DFT results

Calculations on Zr₆C₃O₂ (C2/m) with r2SCAN yield a formation energy per atom of -1.72 eV/atom.
With r2SCAN, we obtain for YAgTeS (Cmm2) a formation energy per atom of -1.32 eV/atom.
Calculations on Fe₆BSiGe (P6̄) with HSE06 (remark: doubtful: it includes the strain energy of another functional's geometry) yield a formation energy per atom of -0.07 eV/atom.
With PET-OMat-S (machine-learned potential), we obtain for InSnBi (I4mm) a formation energy per atom of 0.04 eV/atom.
Calculations on SrCaTi2F12 (R-3m) with optB88-vdW (remark: doubtful: it includes the strain energy of another functional's geometry) yield a formation energy per atom of -3.80 eV/atom.
Calculations on MoReS₄ (Pc) with PET-OMat-S (machine-learned potential) (remark: doubtful: it includes the strain energy of another functional's geometry) yield a formation energy per atom of -0.61 eV/atom.
Calculations on Mg₂CdZnSe₄ (Cm) with r2SCAN yield a formation energy per atom of -1.12 eV/atom.
With PBEsol, we obtain for Cs3RbPd2H4 (Amm2) a formation energy per atom of -0.24 eV/atom.
With r²SCAN+SOC, we obtain for TiAuZn₂ (F4̄3m) (remark: doubtful: it includes the strain energy of another functional's geometry) a formation energy per atom of -0.30 eV/atom.
With PBEsol, we obtain for Ba₂CaF₆ (Immm) a formation energy per atom of -3.89 eV/atom.
Calculations on Sc₂SbSe (R3̄m) with MACE-MPA-0 (machine-learned potential) yield a formation energy per atom of -1.27 eV/atom.
With r2SCAN, we obtain for Ca₅PdAu₄ (P4/mmm) a formation energy per atom of -0.79 eV/atom.
With PET-MAD-S 1.6 (machine-learned potential), we obtain for RbHg (P1̄) a formation energy per atom of -0.22 eV/atom.
With LDA, we obtain for Sc₃GaO (Cmcm) (remark: doubtful: it includes the strain energy of another functional's geometry) a formation energy per atom of -1.73 eV/atom.
Calculations on In₃GaP₂Sb₂ (P3m1) with LDA (remark: doubtful: it includes the strain energy of another functional's geometry) yield a formation energy per atom of -0.12 eV/atom.
With PBEsol, we obtain for HfZr₄Al (Amm2) a formation energy per atom of -0.14 eV/atom.